Computed values

Sn₃SrO₇ (P1̄) by HSE06 hybrid DFT => computed E_gap 2.4 eV
V₇Nd₈SiO₃₂ (I222) by HSE06 hybrid DFT (remark: 4f levels left out) => computed E_gap 1.1 eV
Bi2O3 (Pccn) by HSE06 hybrid DFT => computed E_gap 3.2 eV; vs lab value: Bi2O3 (α): band gap 2.85 eV (indirect)
Zn₂Ir₂Ba (I4/mmm) by r2SCAN meta-GGA => computed E_gap 0.0 eV